{"formula": "unsaturated bond on a Si atom bonded to three other Si atoms, close to the interface of Al2O3 on Si(001)", "case": "0.9 Å into the Si from interface 1, the upper (001) face of Si against Al2O3, total charge +1, reaction: Si-H → bare Si + H in a nearby bond", "xc": "HISS", "remark": "one path at one site in one model; the same calculation in HSE06 missed its lab check", "ΔETS vs. neutral passivated site and a hole at the Si valence band maximum [eV]": 1.86}